[r²SCAN+rVV10] CaYAgZn (space group F-43m): density of electronic states g(E) within roughly 0.2 eV on either side of the Fermi level = 0.668 states/eV per atom, isotropically averaged Drude plasma energy = 4.920 eV, bulk resistivity × MFP, directional mean = 12.56 10⁻¹⁶ Ω m²